Computed values

Compound  Method  Remark  Result
I-42d SiO2(110) on P63mc CdSe(11-20)  r2SCAN+rVV10 with HSE06 band edges  -  valence band step from CdSe to SiO2 -3.95 eV; conduction band step from CdSe to SiO2 2.42 eV
P-3m1 AgScSe2(10-14) on Pnma Cd2GeAs4(001)  r2SCAN+rVV10 with HSE06 band edges  -  valence band step from Cd2GeAs4 to AgScSe2 -0.06 eV; conduction band step from Cd2GeAs4 to AgScSe2 0.56 eV
film of ZnSnSb2 (100) [I-42d] on GaSb (100) [F-43m], lattice match 2  r2SCAN+rVV10  not checked against measurements  valence band step from GaSb to ZnSnSb2 0.09 eV; conduction band step from GaSb to ZnSnSb2 -0.15 eV
film of BaTiO3 (010) [Amm2] on AlGa3N4 (010) [Cm] [wurtzite (11-20)]  r2SCAN+rVV10 with HSE06 band edges  -  valence band step from AlGa3N4 to BaTiO3 -1.88 eV; conduction band step from AlGa3N4 to BaTiO3 -2.10 eV
film of MoSe2 (0001) [P6_3/mmc] on Bi2OS2 (001) [P4/nmm]  r2SCAN+rVV10 with HSE06 band edges  -  valence band step from Bi2OS2 to MoSe2 0.08 eV; conduction band step from Bi2OS2 to MoSe2 0.81 eV
film of ZnAl2O4 (100) [Fd-3m] on K2PtS2 (011) [Immm]  r2SCAN+rVV10 with HSE06 band edges  this method missed its lab check  valence band step from K2PtS2 to ZnAl2O4 -2.92 eV; conduction band step from K2PtS2 to ZnAl2O4 0.73 eV
film of BaAu2P4 (001) [Fddd] on LaAlO3 (110) [Pm-3m]  r2SCAN+rVV10 with HSE06 band edges  -  valence band step from LaAlO3 to BaAu2P4 3.01 eV; conduction band step from LaAlO3 to BaAu2P4 -1.10 eV
film of BaTiO3 (010) [Amm2] on Bi2Te3 (0001) [R-3m]  r2SCAN+rVV10 with HSE06 band edges  -  valence band step from Bi2Te3 to BaTiO3 -2.04 eV; conduction band step from Bi2Te3 to BaTiO3 1.39 eV
film of FeSe2 (010) [Pnnm] on Te2SO7 (010) [Pmn2_1]  r2SCAN+rVV10 with HSE06 band edges  -  valence band step from Te2SO7 to FeSe2 3.75 eV; conduction band step from Te2SO7 to FeSe2 0.48 eV
film of PbSe (110) [Fm-3m] on As2Te3 (201) [C2/m]  r2SCAN+rVV10 with HSE06 band edges  this method missed its lab check  valence band step from As2Te3 to PbSe 0.38 eV; conduction band step from As2Te3 to PbSe -0.05 eV
film of AlInP2 (001) [P-4m2] [zincblende (100)] on MgGeP2 (001) [I-42d], lattice match 2  HSE  not checked against measurements  valence band step from MgGeP2 to AlInP2 0.03 eV; conduction band step from MgGeP2 to AlInP2 0.13 eV
film of GeTe (11-20) [R3m] on Na2HgO2 (001) [I4/mmm]  r2SCAN+rVV10 with HSE06 band edges  this method missed its lab check  valence band step from Na2HgO2 to GeTe 0.50 eV